DFT results

Within DFT (PBE), NaLiS [P63/mmc] (remark: doubtful) is found to have a hole mass (harmonic mean over directions) of 0.778 m_e.